Computed values

DFT (r2SCAN) gives HfV3MoOs (R3m) a ΔE_f of -0.3 eV/atom.
r²SCAN+rVV10 predicts that orthorhombic silicon disulfide (Ibam) has a ΔE_f of -0.7 eV/atom. In the lab, it shows a formation enthalpy of -250.6 kJ/mol (298 K).